Within PBEsol+D3(BJ), white tin (Sn) is found to have a resistivity times mean free path, ρλ (in the basal plane) of 7.980 10⁻¹⁶ Ω m² and a resistivity times mean free path, ρλ (along c) of 8.900 10⁻¹⁶ Ω m². Ca$_{3}$La$_{2}$ [R$\bar{3}$m, #166] (at 6 GPa) was studied in PBEsol (remark: without LO-TO splitting), where its top optical phonon equals 196 cm-1. Co$_{4}$SbAs$_{3}$S$_{4}$ [P1, #1] was studied in PET-OMat-S+D3(BJ) (machine-learned potential), where its transverse speed of sound in a polycrystal equals 3.826 km/s and its elastic Debye temperature equals 516.4 K. Ta$_{2}$VN$_{3}$ [P$\bar{6}$2c, #190] was studied in PET-OMat-S (machine-learned potential), where its shear modulus (Hill average) equals 157.6 GPa, its Young's modulus (Hill average) equals 402.8 GPa, its elastic constant C11 equals 480.8 GPa, its elastic constant C12 equals 228.0 GPa, its elastic constant C13 equals 168.9 GPa and its elastic constant C33 equals 629.7 GPa.